{"formula": "BeCd5Se2Te4", "sg": "P3m1", "xc": "hybrid DFT (HSE06)", "calculated minimum direct band gap [eV]": 1.108}
{"formula": "trigonal Au2Ga2LaSr", "sg": "#164", "xc": "DFT (r2SCAN)", "V/N [Å³/atom]": 24.7}